| Formula | Space group | Case | Functional | Remark | RI | Refractive index anisotropy (Δn) | lab value |
|---|---|---|---|---|---|---|---|
| orthorhombic TbMnO$_3$ | - | r2SCAN+U relaxed structure | r2SCAN+U with independent particles and r2SCAN+U's gap | at long wavelengths | 2.47 | 0.198 | - |
| zinc-blende ZnSe | F-43m | - | HSE06+D3 | of the electrons alone, at long wavelengths | 2.45 | 0.000 | refractive index = 2.4 (infrared) |
| MnWO4 | P2/c | - | revPBE | of the electrons alone, at long wavelengths | 2.59 | 0.320 | refractive index = 2.22 (huebnerite, at 589 nm), size of the birefringence = 0.13 (hübnerite, single crystal, at 589 nm) |
| spinel CdCr2O4 | Fd-3m | - | revPBE | of the electrons alone, at long wavelengths | 2.46 | 0.000 | - |